Compound, Symmetry, Functional, Volume per atom [A^3/atom]
intermetallic KIn3, "I-4m2, no. 119", r²SCAN, 34.4
thorium titanium nitride (ThTi6N2), "P2_12_12, no. 18", r²SCAN, 15.6